Calculated properties

Crystal, Space group, System, Method, Remark, Result
hexagonal Y-Cu-In compound YCuIn(10-10) surface, No. 189, film thickness 19.3 Å, HSE06, doubtful: it includes the strain energy of another functional's geometry, surface energy γ 1.42 J/m2
tetragonal thallium manganese tin telluride Tl2MnSnTe4(100) surface, No. 121, film thickness 8.4 Å, r2SCAN, not the ground state, ionization potential 5.50 eV
tetragonal Ti-Ta-W compound TiTaW2, No. 99, "neutral interstitial hydrogen atom, cell size N_atoms = 32", r2SCAN, -, maximum displacement of a host atom from its unrelaxed position 0.056 angstrom
Ag4Cu2Al7In, Cm, middle pair, vdW-DF-C09, doubtful: it includes the strain energy of another functional's geometry, pair interaction energy (negative = attractive) 0.029 eV